crystal & system & functional & remark & isotropic hyperfine parameter a for ²⁷Al [MHz] & axial part b of the aluminum-27 hyperfine interaction (A∥ = A$_{iso}$ + 2b) [MHz] \\
\hline
wurtzite AlN & (S$_{N}$–Zr$_{Al}$) defect complex, charge -1, spin 1/2, about C1 symmetry, nucleus: Al with 3 N at 1.85 to 1.87 Å and 1 S at 2.18 Å, 3.76 Å from the atom with the most spin & HSE06 hybrid DFT & the ground state is unsure; the isotropic part lacks core polarization & 33.7 & 2.45 \\